diamond-cubic Ge (space group Fd-3m), Cl on Ge's site / r2SCAN with HSE06 band edges (remark: an unsure finite-size correction; spin-orbit coupling matters here, and is left out; a charge may not be stable; this method missed its lab check) / (0/+) defect level above the top of the valence band: 0.25 eV / (0/+) defect level below the bottom of the conduction band: 0.51 eV